DFT results

Sc3AuAl2 (space group P4/mmm) | DFT-PBEsol | bulk modulus K 91 GPa
Cd4AsSe2I (space group I-42m) | DFT-PBEsol | bulk modulus K 43 GPa
Au2In3 (space group P63/mmc) | PET-OMAD-S (machine-learned potential) | bulk modulus K 72 GPa
Ta3Mo2Fe (space group P4/mmm) | EAM (force field) | bulk modulus K 198 GPa
SbTeSe (space group P-1) | DFT-r2SCAN (remark: doubtful) | bulk modulus K 19 GPa
K2Sr2STe2 (space group Immm) | DFT-PBEsol | bulk modulus K 23 GPa
CaSnSe2 (space group P4/mmm) | PET-MAD-S 1.6 (machine-learned potential) | bulk modulus K 52 GPa
Fe7InN2 (space group Fm-3m) | DFT-r2SCAN | bulk modulus K 192 GPa